Simulation summary

Formula  Symmetry  Theory  Remark  Net magnetic moment [μB per atom]
Al2GeTe  I-42d  r2SCAN+rVV10  -  0.00
InIrO₄  P2/c, no. 13  r²SCAN  -  0.00
SiTeS  P2₁/c, no. 14  vdW-DF-cx  -  0.00
SrSmAlO₄  I4mm, no. 107  r²SCAN  4f moments left out  0.00
wurtzite AlN  P6₃mc, no. 186  r2SCANh  -  0.00
beta1-PdZn  -  r²SCAN  -  0.00
In6WO12  R-3  HSE06  -  0.00
rock-salt YN  -  r2SCANh  -  0.00
Y3Si2  P4/mbm  r2SCAN+rVV10  the magnetic order is undecided  0.14
RbReO₄  I4₁/a, no. 88  r²SCAN  -  0.00
double perovskite Sr₂MgWO₆  I4/m, no. 87  r2SCAN+U  -  0.00
B2 MgRh  -  r2SCAN+rVV10  -  0.00
Hg₅Te₄S  R3m, no. 160  r²SCAN  -  0.00
CdIn₂GeAs₄  I4̄, no. 82  r2SCAN+rVV10  -  0.00
Sc₅Rh₁₅B  P4/mmm, no. 123  r²SCAN  -  0.00
FeTe₆O₁₃  R3̄, no. 148  r2SCAN+U  -  0.00
LaNbGe₃  P6₃/mmc, no. 194  r2SCAN+rVV10  -  0.00
BaGe2O5  Cmce  r2SCANh  -  0.00
CaCu₂SiSe₄  I4̄2m, no. 121  r²SCAN  -  0.00
Ag2MgGeS4  I-4  HSE06  -  0.00
spinel MgSc2Se4  Fd-3m  r2SCAN+rVV10  -  0.00
Na6MnCl8  Fm-3m  r²SCAN  -  0.00
Ba₅Ti₂N₆  P1̄, no. 2  HSE06+D3  -  0.00
Ti₂AlC MAX phase  P6₃/mmc, no. 194  PBEsol  -  0.00
MgCd₇Se₈  F4̄3m, no. 216  r2SCAN+rVV10  -  0.00
CaMg₃Bi₃  R3c, no. 161  r²SCAN  -  0.00
Al₄Se₃  Pnnm, no. 58  r2SCAN+rVV10  -  0.00
Co₃Ir₅  C2/c, no. 15  r²SCAN  -  0.94
Ag₃ZnIn  P1̄, no. 2  r²SCAN  -  0.00
BaGdFe₄O₇  P2₁, no. 4  r2SCAN+U  -  0.46
Ti₃AlC₂ MAX phase  -  r²SCAN  -  0.00
TiCu₄Si₃  P4/mmm, no. 123  r²SCAN  -  0.00